Simulation summary

We ran derived from AMSET without the carriers' screening of phonons (r²SCAN's bands fitted to HSE06's, with spin-orbit coupling), and from the phonons' Boltzmann equation (r²SCAN+U) on majindeite (Mg₂Mo₃O₈) and found that its peak n-type ZT at 900 K with the lattice thermal conductivity scaled from 300 K is 0.0189.